DFT results

Within hybrid DFT (HSE06), a ruthenium substitutional on lanthanum in A-type lanthanum sesquioxide (remark: less sure for a partly filled d or f shell; r2SCAN misplaces the host's 4f levels; an unsure finite-size correction; the carriers may be the host's own; a charge may not be stable; the host's gap may be too narrow) is found to have a trap level Et − Ev (5+/3+) of 0.76 eV and a trap depth Ec − Et (5+/3+) of 4.51 eV.
Within r2SCAN with HSE06 band edges, interstitial tantalum in aluminium nitride (remark: a lower state may be missing; the guest may have taken a host atom's site; spin-orbit coupling matters here, and is left out; less sure for a partly filled d or f shell; an unsure finite-size correction; the host's gap may be too narrow) is found to have a trap level Et − Ev (5+/4+) of 1.43 eV, a trap depth Ec − Et (5+/4+) of 4.16 eV, a trap level Et − Ev (4+/3+) of 1.83 eV and a trap depth Ec − Et (4+/3+) of 3.77 eV.
Within r2SCAN+rVV10 with spin–orbit coupling, substrate-free 1L-MoSi2N4 with one adsorbed H atom (remark: a shallow level, mostly set by the cell's size; depends on the cell's size; one charge is never the lowest in HSE06 (negative U); such values missed their lab check) is found to have a trap level Et − Ev (1+/0) of 1.37 eV, a trap depth Ec − Et (1+/0) of 0.53 eV and a (+1/0) charge transition level relative to the vacuum level of -4.10 eV.
O on N's site in β-Si3N4 in P63/m (on the N site with 3 Si neighbours at a mean 1.74 Å, net spin 1 μB at charge -2 and 0 μB at charge -3, in a metastable form at charge -2) was studied in HISS (remark: it has rearranged away from the named sites; one charge is never the lowest (negative U); this method missed its lab check), where its trap level Et − Ev (2−/3−) equals 4.17 eV and its trap depth Ec − Et (2−/3−) equals 2.45 eV.
A platinum substitutional on tungsten in 2H-tungsten(IV) selenide was studied in DD-RSH-CAM (remark: spin-orbit coupling matters here, and is left out; not converged with the cell's size; less sure for a partly filled d or f shell), where its trap level Et − Ev (1+/0) equals 0.26 eV and its trap depth Ec − Et (1+/0) equals 1.24 eV.
Within DD-r2SCAN, Li on Zn's site next to Sn on In's site in InGaZnO4 in P2/m (with its cations ordered, in its lowest form at each charge) (remark: the pair may not be bound; not checked against measurements) is found to have a trap level Et − Ev (2+/1+) of 0.75 eV, a pressure coefficient of the (+2/+1) transition level relative to the valence band maximum of -27 meV/GPa and a pressure dependence of the (+2/+1) level depth below EC, d(EC − ET)/dP of 50 meV/GPa.
Within r2SCAN with HSE06 band edges, a palladium substitutional on gallium in corundum-type gallium sesquioxide (remark: less sure for a partly filled d or f shell; the host's gap may be too narrow) is found to have a trap level Et − Ev (1+/0) of 2.97 eV, a trap depth Ec − Et (1+/0) of 1.67 eV, a trap level Et − Ev (0/1−) of 3.47 eV and a trap depth Ec − Et (0/1−) of 1.17 eV.
Sr on Hf's site next to interstitial H in monoclinic HfO2 in P21/c (net spin 0 μB at charge +1 and 1 μB at charge 0) was studied in hybrid DFT (HSE06) (remark: one charge is never the lowest (negative U)), where its trap level Et − Ev (1+/0) equals 0.99 eV and its trap depth Ec − Et (1+/0) equals 4.73 eV.